{"formula": "zincblende GeSi", "sg": "F-43m", "xc": "HSE06, with r2SCAN's spin-orbit correction", "calculated band gap in the cell [eV]": 1.03, "observed": "Si0.5Ge0.5 (alloy, amorphous): optical gap = 1.43 eV (film, hydrogenated a-Si,Ge:H, about 50 at.% Ge, magnetron sputtered, Tauc plot)"}
{"formula": "Cd5SeS4", "sg": "R3m", "xc": "HSE06, with r2SCAN's spin-orbit correction", "calculated band gap in the cell [eV]": 1.66}
{"formula": "silver beryllium tin telluride Ag2BeSnTe4", "sg": "I-4", "xc": "HSE06, with r2SCAN's spin-orbit correction", "calculated band gap in the cell [eV]": 0.93}
{"formula": "Ag2CdGeTe4", "sg": "I-4", "xc": "HSE06, with r2SCAN's spin-orbit correction", "calculated band gap in the cell [eV]": 0.60}
{"formula": "Si2BP", "sg": "I-42d", "xc": "HSE06, without spin-orbit coupling", "calculated band gap in the cell [eV]": 0.95}
{"formula": "scandium indium sulfide Sc3InS6", "sg": "I41/amd", "case": "light: lamp, lifetime: 1, gap: HSE06, bands: semilocal", "xc": "HSE06, with r2SCAN's spin-orbit correction", "calculated band gap in the cell [eV]": 1.81}
{"formula": "AgAlGeTe4", "sg": "I-4", "xc": "HSE06, with r2SCAN's spin-orbit correction", "calculated band gap in the cell [eV]": 0.89}
{"formula": "ZnSnAsP", "sg": "Cc", "case": "light: 520, lifetime: 1, gap: HSE06, bands: semilocal", "xc": "HSE06, with r2SCAN's spin-orbit correction", "calculated band gap in the cell [eV]": 1.16}
{"formula": "ternary skutterudite Ge3Ir2S3", "xc": "HSE06, with r2SCAN's spin-orbit correction", "calculated band gap in the cell [eV]": 1.58}
{"formula": "Mg2Cd3TeS4", "sg": "I-4m2", "case": "light: lamp, lifetime: 1, gap: HSE06, bands: semilocal, shift: 0.13", "xc": "HSE06, with r2SCAN's spin-orbit correction and a shift set by hand", "remark": "with an input set by hand", "calculated band gap in the cell [eV]": 1.78}
{"formula": "barium nickel oxide BaNiO2", "sg": "Cmcm", "xc": "HSE06, with r2SCAN's spin-orbit correction", "calculated band gap in the cell [eV]": 2.68}
{"formula": "Ba2AgInP2F2", "sg": "P-4m2", "xc": "HSE06, with r2SCAN's spin-orbit correction", "calculated band gap in the cell [eV]": 1.01}